Simulation summary

Task: estimate the PBE result for cubic Tl2ThCl6 (Fd-3m, cubic).
Answer: crystallographic density D_x 1.69 g/cc, energy relative to the most stable decomposition products 8 meV/atom and energy of cohesion 3.79 eV per atom